Simulation summary

We ran ωB97M-V//ωB97X-D3(BJ) on the gas-phase dissociation Al(nBu)Cl2⁺ → AlCl2⁺ + nBu (remark: not checked against measurements) and found that its ΔE_diss(0 K) is 2.09 eV. When the gas-phase dissociation Zn(NEt2)2⁺ → Zn(NEt2) + NEt2⁺ (rearranged) is calculated with ωB97M-V//ωB97X-D3(BJ) (remark: not checked against measurements), the ΔE_diss(0 K) is 1.11 eV. We ran ωB97M-V//ωB97X-D3(BJ) on the gas-phase dissociation Si(CH2SiMe3)Cl3⁻ → SiCl3⁻ + CH2SiMe3 (remark: not checked against measurements) and found that its ΔE_diss(0 K) is 1.41 eV. When I atom loss from gas-phase MoO₂ClI⁻ to give MoO₂Cl⁻ is calculated with ωB97M-V//ωB97X-D3(BJ) (remark: not checked against measurements; unsure, as CCSD(T) disagrees; a ground state's spin is unsure), the ΔE_diss(0 K) is 3.02 eV. We ran ωB97M-V//ωB97X-D3(BJ) on the gas-phase dissociation SiCl2(NH3)⁺ → SiCl(NH3) + Cl⁺ (remark: not checked against measurements) and found that its ΔE_diss(0 K) is 9.68 eV. We ran ωB97M-V//ωB97X-D3(BJ) on the gas-phase dissociation SiCl2(NMe2)2⁺ → SiCl2(NMe2)⁺ + NMe2 (remark: not checked against measurements) and found that its ΔE_diss(0 K) is 2.71 eV. When gas-phase fragmentation of the TaF₅(CO)⁻ anion to TaF₅⁻ and neutral CO is calculated with ωB97M-V//ωB97X-D3(BJ) (remark: not checked against measurements), the ΔE_diss(0 K) is 0.90 eV. When the gas-phase dissociation HfCl3(NMe2)⁻ → HfCl3⁻ + NMe2 is calculated with ωB97M-V//ωB97X-D3(BJ) (remark: not checked against measurements), the ΔE_diss(0 K) is 3.47 eV. We ran ωB97M-V//ωB97X-D3(BJ) on the gas-phase dissociation Si(OMe)3(OtBu)⁺ → Si(OMe)3⁺ + OtBu (remark: not checked against measurements) and found that its ΔE_diss(0 K) is 2.26 eV. When the dissociation of rearranged MoCl₅(NH₂)⁺ into MoCl₄(NH₂)⁺ and Cl in the gas phase is calculated with ωB97M-V//ωB97X-D3(BJ) (remark: not checked against measurements), the ΔE_diss(0 K) is 1.61 eV. When the WCl₅ + OH⁺ product channel in the gas-phase dissociation of WCl₅(OH)⁺ is calculated with ωB97M-V//ωB97X-D3(BJ) (remark: not checked against measurements), the ΔE_diss(0 K) is 5.77 eV. We ran ωB97M-V//ωB97X-D3(BJ) on the gas-phase dissociation CuCp(PMe3)⁺ → Cu(PMe3) + Cp⁺ (remark: not checked against measurements) and found that its ΔE_diss(0 K) is 5.22 eV. When the gas-phase dissociation Ca(allyl)⁺ → Ca + allyl⁺ is calculated with ωB97M-V//ωB97X-D3(BJ) (remark: not checked against measurements), the ΔE_diss(0 K) is 4.28 eV. We ran ωB97M-V//ωB97X-D3(BJ) on the gas-phase dissociation AlH2(NH2)⁻ → AlH2⁻ + NH2 (remark: not checked against measurements; the ion is at best metastable) and found that its ΔE_diss(0 K) is 3.34 eV. When the gas-phase dissociation Mo(NtBu)2Br2⁻ → Mo(NtBu)2Br + Br⁻ is calculated with ωB97M-V//ωB97X-D3(BJ) (remark: not checked against measurements), the ΔE_diss(0 K) is 2.15 eV. We ran ωB97M-V//ωB97X-D3(BJ) on the gas-phase dissociation RhCp(CO)(N2)⁻ (in loosely held pieces) → Rh(CO)(N2) + Cp⁻ (remark: not checked against measurements) and found that its ΔE_diss(0 K) is 1.86 eV.